1. oxygen vacancy in low-density amorphous InGaZnO$_4$ (5.24 g/cm³), 168-atom supercell, sample 6: HSE06 (relaxed in HSE06) (remark: a learned potential made the glass; not checked against measurements; the RPA puts such levels lower in energy; corrected for the glass's own relaxation) defect level +2/0 below E$_C$ (positive = below the CBM), with each charge state at its minimum-energy site 0.17 eV